DFT results

| Crystal | Symmetry | Method | Result |
|---|---|---|---|
| intermetallic TaRuRhAl | P4mm, No. 99 | GGA-PBEsol | ΔEf -0.66 eV atom⁻¹ |
| PdAgSn2 | P-3m1 | r²SCAN | Debye characteristic temperature from elastic data 193.4 K |
| NbTaVC2 (niobium tantalum vanadium carbide) | R3m, No. 160 | GGA-PBEsol | c-axis resistivity scaling figure of merit (ρ0λ) 10.88 10⁻¹⁶ Ω m² |
| NiBiSe (nickel bismuth selenide) | P213, No. 198 | GGA-PBEsol | electronic density of states near the Fermi level (within about 0.4 eV) 0.488 states/eV per atom; GH 45.84 GPa; Young's modulus (Voigt–Reuss–Hill average) 119.1 GPa; c11 170.3 GPa; c12 63.22 GPa; c44 41.32 GPa |